Computed values

Crystal  Theory  Remark  Segregation energy referenced to the solute's lowest-energy site in bulk Ru (negative values favor segregation) [eV]
Zn diffusion along the (10-12)[1-210] symmetric tilt grain boundary in hcp Ru  DFT (PBEsol)  the same calculation in r2SCAN missed its lab check  -0.59